1. Tl3InCu2Cl4Br4 (Amm2): OFR2 (remark: doubtful: it includes the strain energy of another functional's geometry) energy of mixing from Tl2CuCl2Br2 and In2CuCl2Br2 in the I4/mmm structure -1.914 meV/atom